DFT results

When trigonal Ge2SbGaTe2Se3 in P3m1 is calculated with MACE-MPA-0 (machine-learned potential) (remark: doubtful: it includes the strain energy of another functional's geometry), the energy of mixing from Ge2SbGaTe5 and Ge2SbGaSe5 in the P3m1 structure is 15.62 meV/atom.